First-principles data

r2SCAN run on baddeleyite-type hafnia, As at the Hf position (As_Hf), spin-polarized, total moment 0 μB at charge state -3 and 1 μB at charge state -4 (remark: one charge is never the lowest (negative U); the same atoms are lower as another defect; a lower electronic state was found; it has rearranged away from the named sites; one vibration describes it poorly; one charge would lose its carrier to a band; such values missed their lab check) finished: Huang–Rhys factor S for relaxation in charge state -3 from the geometry of charge state -4 = 95, effective phonon energy ħΩ in charge state -3, along the -3/-4 configuration coordinate = 27 meV, effective phonon energy ħΩ in charge state -4, along the -3/-4 configuration coordinate = 27 meV
ωB97X-D3(BJ) run on gaseous AlMe2(OMe)⁺, doublet, cation of: methoxodimethylaluminium finished: shortest Al–C bond length (central atom to ligand) = 1.935 angstrom, longest Al–C distance from the central atom to a ligand = 2.188 angstrom, distance between Al and O = 1.616 angstrom, ∠C–Al–C = 105 °, smallest C–Al–O bond angle = 110 °, maximum C-Al-O angle = 146 °
HSE06 run on α-Al2O3 (R-3c), P on O's site, net spin 0 μB at charge +1 and 1 μB at charge 0 finished: (+/0) CTL above the VBM = 3.67 eV, (+/0) CTL below the CBM = 4.44 eV
r²SCAN+rVV10//rev-vdW-DF2 run on splitting of Al(CH3)3* into co-products Al(CH3)2* and CH3* on the (111) face of molybdenum (remark: this method puts whole depositions too far uphill) finished: reaction energy with each species adsorbed separately = 0.02 eV
HSE06 ΔSCF on r²SCAN+rVV10 geometries run on β-Si3N4(0001) slab terminated by 6.0 NH2 and 6.0 NH per square nanometer of surface, Zr atom (in C7H13N2Zr; bonded to 2 N and 5 C, and to N of the surface) of the adsorbed product of the step N-Zr(C5H5)(NMe2)2* + NH3 → N-Zr(C5H5)(NH2)(NMe2)* + HNMe2 (earlier: ZrCp(NMe2)3 binds at N-H and loses NMe2 as HNMe2), surface concentration Γ = 0.67 nm⁻² (remark: not checked against measurements; the product may have lower forms; less sure for a transition metal in a compound) finished: core-level Zr 3d5/2 binding-energy shift (relative to Zr bonded to 3 N and 5 C in gaseous ZrCp(NMe2)3) = -0.88 eV
PBE0-D3(BJ)//ωB97X-D3(BJ) run on the gas-phase dissociation PtO(OH) → PtO + OH (remark: not checked against measurements) finished: energy required to break the bond at T = 0 K = 3.35 eV
RPBE on rescaled rev-vdW-DF2 geometries run on one Cu atom filling a single Al vacancy in the top atomic layer of the Al-terminated (110) facet of Al3Ta (remark: the same calculation in rev-vdW-DF2 missed its lab check on pure metals) finished: formation energy of substitutional Cu on the Al site (referenced to the elemental solids) = 0.40 eV, segregation energy E_seg with respect to the same type of site at a depth of 5.3 Å (negative if this site is favoured) = -0.07 eV
r2SCAN run on amorphous In-Ga-Zn oxide (In:Ga:Zn = 5:1:3), O atom (bonded to 2 In, 1 Ga and 1 Zn; 2.79 Å from the defect) at an O vacancy (charge +2; the missing O was bonded to 2 In and 1 Zn; nearest metals Zn at 2.0 Å, In at 2.4 Å, In at 2.5 Å, In at 3.4 Å and In at 3.5 Å) (remark: such values missed their lab check; a learned potential made the glass) finished: electric quadrupole coupling constant C_Q of the O-17 nucleus = 3.76 MHz, electric field gradient asymmetry parameter = 0.55